DFT results

1. HfC (space group P63mc), -0.5% biaxial strain in the (0001) plane: DFT-PBE strain component in the direction normal to (0001) 0.949 %